First-principles data

Q: What does HSE give for Sn substituting for Hf neighboring Ba substituting for Hf (Sn_Hf–Ba_Hf) in monoclinic hafnium(IV) oxide (#14) (in its lowest form at each charge) (remark: it may have changed its form; not checked against measurements)?
A: The ΔE_form (-2% biaxial strain, (001) plane, q = -2, EF at VBM) is 817 meV.

Task: estimate the HSE result for Ga substituting for Zr neighboring F substituting for O (Ga_Zr–F_O) in monoclinic zirconium(IV) oxide (#14) (in its lowest form at each charge) (remark: it may have changed its form; not checked against measurements).
Answer: ΔE_form (-2% biaxial strain, (001) plane, q = -2, EF at VBM) 294 meV